Formula, Case, Functional, Remark, Result
InGaZnO4 with an amorphous structure, "O atom (neighbours Ga at 1.85 Å (which has 4 O), Zn at 1.96 Å (4 O), Zn at 2.03 Å (4 O), In at 2.35 Å (6 O)), undefected host, quenched structure no. 3, broadening width 1 eV, energies corrected to reproduce the experimental peak in ZnO", LAK with a full core hole on r2SCAN geometries, not checked against measurements; a learned potential made the glass, O K-edge absorption intensity at the top of peak 1 of 3 (as a cross section) 1.01 Mb; oxygen K-edge photoabsorption cross section at peak 2 of 3 1.12 Mb; oxygen K-edge X-ray absorption cross section at peak 3 of 3 0.33 Mb
amorphous In-Ga-Zn-O (In:Ga:Zn = 1:2:1), "O atom (neighbours Ga at 1.83 Å (which has 4 O), Ga at 1.86 Å (5 O), In at 2.13 Å (5 O)), undefected host, quenched structure no. 3, broadening width 1 eV, energies corrected to reproduce the experimental peak in ZnO", r2SCAN with a full core hole, not checked against measurements; a learned potential made the glass, O K-edge absorption intensity at the top of peak 1 of 2 (as a cross section) 1.13 Mb; oxygen K-edge photoabsorption cross section at peak 2 of 2 1.07 Mb
In2O3 with an amorphous structure, "O atom (neighbours In at 2.10 Å (which has 5 O), In at 2.10 Å (5 O), In at 2.10 Å (5 O); 3.16 Å from the defect) at an O vacancy (charge +2; the missing O was bonded to 3 In; nearest metals In at 2.1 Å, In at 2.1 Å, In at 2.3 Å, In at 3.5 Å and In at 3.6 Å), broadening width 1 eV, energies corrected to reproduce the experimental peak in ZnO", r2SCAN with a full core hole, not checked against measurements; a learned potential made the glass; includes a lasting rearrangement of the glass, O K-edge absorption intensity at the top of peak 1 of 2 (as a cross section) 1.29 Mb; oxygen K-edge photoabsorption cross section at peak 2 of 2 0.62 Mb
amorphous In-Ga-Zn-O (In:Ga:Zn = 4:1:1), "O atom (neighbours Ga at 1.82 Å (which has 4 O), Zn at 1.85 Å (4 O), In at 2.22 Å (4 O); 3.37 Å from the defect) at an O vacancy (charge 0; the missing O was bonded to 3 In and 1 Ga; nearest metals Ga at 1.5 Å, In at 1.8 Å, In at 2.3 Å, In at 2.8 Å and In at 3.8 Å), broadening width 1 eV, energies corrected to reproduce the experimental peak in ZnO", LAK with a full core hole on r2SCAN geometries, not checked against measurements; a learned potential made the glass, O K-edge absorption intensity at the top of peak 1 of 5 (as a cross section) 0.81 Mb; oxygen K-edge photoabsorption cross section at peak 2 of 5 0.84 Mb; oxygen K-edge X-ray absorption cross section at peak 3 of 5 0.74 Mb; absolute height of the 4th of 5 oxygen K-edge XAS peaks 0.59 Mb; absolute height of the 5th of 5 oxygen K-edge XAS peaks 0.48 Mb
amorphous In-Ga-Zn-O (In:Ga:Zn = 1:3:2), "O atom (neighbours Zn at 1.94 Å (which has 4 O), In at 2.05 Å (6 O), Zn at 2.07 Å (6 O), Zn at 2.14 Å (5 O)), undefected host, quenched structure no. 2, broadening width 1 eV, energies corrected to reproduce the experimental peak in ZnO", r2SCAN with a full core hole, not checked against measurements; a learned potential made the glass, O K-edge absorption intensity at the top of peak 1 of 3 (as a cross section) 1.07 Mb; oxygen K-edge photoabsorption cross section at peak 2 of 3 0.78 Mb; oxygen K-edge X-ray absorption cross section at peak 3 of 3 0.35 Mb
amorphous In-Ga-Zn-O (In:Ga:Zn = 3:1:1), "O atom (neighbours Zn at 1.92 Å (which has 4 O), Zn at 1.94 Å (4 O), Zn at 1.96 Å (4 O), In at 2.17 Å (6 O); 2.98 Å from the defect) at an O vacancy (charge 0; the missing O was bonded to 2 In and 2 Zn; nearest metals In at 1.7 Å, Zn at 2.1 Å, In at 2.2 Å, Zn at 2.6 Å and Ga at 3.2 Å), broadening width 1 eV, energies corrected to reproduce the experimental peak in ZnO", r2SCAN with half a core hole, not checked against measurements; a learned potential made the glass, O K-edge absorption intensity at the top of peak 1 of 2 (as a cross section) 1.13 Mb; oxygen K-edge photoabsorption cross section at peak 2 of 2 0.50 Mb
amorphous In-Ga-Zn-O (In:Ga:Zn = 2:1:2), "O atom (neighbours Ga at 1.80 Å (which has 4 O), Zn at 1.91 Å (4 O), Zn at 1.94 Å (4 O); 3.54 Å from the defect) at an O vacancy (charge +2; the missing O was bonded to 1 In and 3 Zn; nearest metals Zn at 1.8 Å, Zn at 2.7 Å, In at 3.1 Å, Zn at 3.5 Å and Ga at 3.6 Å), broadening width 1 eV, energies corrected to reproduce the experimental peak in ZnO", LAK with a full core hole on r2SCAN geometries, not checked against measurements; a learned potential made the glass; includes a lasting rearrangement of the glass, O K-edge absorption intensity at the top of peak 1 of 3 (as a cross section) 1.00 Mb; oxygen K-edge photoabsorption cross section at peak 2 of 3 0.97 Mb; oxygen K-edge X-ray absorption cross section at peak 3 of 3 0.60 Mb
a-In-Ga-O (cation ratio In:Ga = 3:1), "O atom (neighbours Ga at 1.92 Å (which has 5 O), In at 2.08 Å (5 O), In at 2.11 Å (5 O)), undefected host, quenched structure no. 1, broadening width 1 eV, energies corrected to reproduce the experimental peak in ZnO", r2SCAN with half a core hole, not checked against measurements; a learned potential made the glass, O K-edge absorption intensity at the top of peak 1 of 4 (as a cross section) 0.85 Mb; oxygen K-edge photoabsorption cross section at peak 2 of 4 0.77 Mb; oxygen K-edge X-ray absorption cross section at peak 3 of 4 1.09 Mb; absolute height of the 4th of 4 oxygen K-edge XAS peaks 0.81 Mb
amorphous In-Ga-Zn oxide (In:Ga:Zn = 1:3:6), "O atom (neighbours Ga at 1.80 Å (which has 4 O), Zn at 1.90 Å (4 O), Zn at 2.13 Å (5 O)), defect-free, quenched sample 2, 1 eV broadening, energy scale calibrated to ZnO's measured peak", r2SCAN with a full core hole, not checked against measurements; a learned potential made the glass, O K-edge absorption intensity at the top of peak 1 of 3 (as a cross section) 0.89 Mb; oxygen K-edge photoabsorption cross section at peak 2 of 3 0.91 Mb; oxygen K-edge X-ray absorption cross section at peak 3 of 3 0.34 Mb
amorphous In-Ga-Zn-O (In:Ga:Zn = 5:1:3), "O atom (neighbours Zn at 1.97 Å (which has 4 O), Zn at 2.03 Å (4 O), In at 2.14 Å (5 O), In at 2.19 Å (5 O)), undefected host, quenched structure no. 3, broadening width 1 eV, energies corrected to reproduce the experimental peak in ZnO", LAK with a full core hole on r2SCAN geometries, not checked against measurements; a learned potential made the glass, O K-edge absorption intensity at the top of peak 1 of 3 (as a cross section) 1.05 Mb; oxygen K-edge photoabsorption cross section at peak 2 of 3 0.67 Mb; oxygen K-edge X-ray absorption cross section at peak 3 of 3 0.40 Mb
amorphous Ga2O3, "O atom (neighbours Ga at 1.84 Å (which has 5 O), Ga at 1.93 Å (6 O), Ga at 2.12 Å (5 O), Ga at 2.15 Å (5 O)), defect-free, quenched sample 1, 1 eV broadening, energy scale calibrated to ZnO's measured peak", r2SCAN with a full core hole, not checked against measurements; a learned potential made the glass, O K-edge absorption intensity at the top of peak 1 of 4 (as a cross section) 1.24 Mb; oxygen K-edge photoabsorption cross section at peak 2 of 4 0.89 Mb; oxygen K-edge X-ray absorption cross section at peak 3 of 4 0.82 Mb; absolute height of the 4th of 4 oxygen K-edge XAS peaks 0.61 Mb
amorphous In-Ga-Zn-O (In:Ga:Zn = 10:1:1), "O atom (neighbours In at 2.11 Å (which has 6 O), In at 2.12 Å (6 O), In at 2.14 Å (5 O), In at 2.32 Å (6 O); 3.54 Å from the defect) at an O vacancy (charge +2; the missing O was bonded to 3 In; nearest metals In at 1.9 Å, In at 2.2 Å, In at 2.6 Å, In at 3.5 Å and In at 3.7 Å), broadening width 1 eV, energies corrected to reproduce the experimental peak in ZnO", r2SCAN with half a core hole, not checked against measurements; a learned potential made the glass; the structure isn't a minimum in HSE06; includes a lasting rearrangement of the glass, O K-edge absorption intensity at the top of peak 1 of 2 (as a cross section) 1.30 Mb; oxygen K-edge photoabsorption cross section at peak 2 of 2 1.04 Mb
a-In-Zn-O (cation ratio In:Zn = 1:1), "O atom (neighbours In at 2.15 Å (which has 5 O), In at 2.21 Å (6 O), In at 2.26 Å (6 O), In at 2.45 Å (5 O)), undefected host, quenched structure no. 2, broadening width 1 eV, energies corrected to reproduce the experimental peak in ZnO", r2SCAN with half a core hole, not checked against measurements; a learned potential made the glass, O K-edge absorption intensity at the top of peak 1 of 2 (as a cross section) 1.03 Mb; oxygen K-edge photoabsorption cross section at peak 2 of 2 1.13 Mb
a-In-Ga-O (cation ratio In:Ga = 1:1), "O atom (neighbours Ga at 1.95 Å (which has 5 O), In at 2.11 Å (6 O), In at 2.16 Å (6 O)), undefected host, quenched structure no. 4, broadening width 1 eV, energies corrected to reproduce the experimental peak in ZnO", LAK with a full core hole on r2SCAN geometries, not checked against measurements; a learned potential made the glass, O K-edge absorption intensity at the top of peak 1 of 3 (as a cross section) 0.99 Mb; oxygen K-edge photoabsorption cross section at peak 2 of 3 0.84 Mb; oxygen K-edge X-ray absorption cross section at peak 3 of 3 0.34 Mb
amorphous In-Ga-Zn-O (In:Ga:Zn = 2:1:1), "O atom (neighbours Ga at 1.80 Å (which has 4 O), Zn at 1.88 Å (4 O), In at 2.17 Å (6 O)), undefected host, quenched structure no. 3, broadening width 1 eV, energies corrected to reproduce the experimental peak in ZnO", r2SCAN with a full core hole, not checked against measurements; a learned potential made the glass, O K-edge absorption intensity at the top of peak 1 of 3 (as a cross section) 0.83 Mb; oxygen K-edge photoabsorption cross section at peak 2 of 3 0.89 Mb; oxygen K-edge X-ray absorption cross section at peak 3 of 3 0.85 Mb